| Crystal | Space group | System | Method | Result |
|---|---|---|---|---|
| Sc6Ru4CuAu | No. 139 | applied [100]–[001] shear of +3% | r2SCAN meta-GGA | density of states within about 0.4 eV of the Fermi level 0.462 states/eV per atom; energy relative to the unstrained cell 2.643 meV/atom; shear stress 1.635 GPa |
| CoPdAu2In | No. 156 | +1% [0001] uniaxial strain | DFT (PBEsol) | density of states within about 0.4 eV of the Fermi level 0.937 states/eV per atom; largest spin moment on one atom 1.869 μB; energy relative to the unstrained cell 0.848 meV/atom; uniaxial stress, positive in tension 1.511 GPa |
| spinel FeNi2S4 | - | - | DFT (PBEsol) | density of states within about 0.4 eV of the Fermi level 0.559 states/eV per atom |
| CoPtNi4Si6 | No. 25 | - | HSE06 hybrid DFT | density of states within about 0.4 eV of the Fermi level 0.140 states/eV per atom |
| Sn4Si3 | R3m | -1% biaxial strain in the (0001) plane | DFT-LDA | density of states within about 0.4 eV of the Fermi level 0.128 states/eV per atom |
| NbMoAs4 | No. 10 | - | r2SCAN meta-GGA | density of states within about 0.4 eV of the Fermi level 0.337 states/eV per atom |
| TiNb2Mo9 | No. 71 | - | r2SCAN meta-GGA | density of states within about 0.4 eV of the Fermi level 0.530 states/eV per atom |
| Hf2Zr2C2SeS | No. 187 | P-6m2 ordering, 37% unlike pairs | DFT (PBEsol) | density of states within about 0.4 eV of the Fermi level 0.201 states/eV per atom; energy relative to the P-6m2 order with 32% unlike pairs 1.049 meV/atom |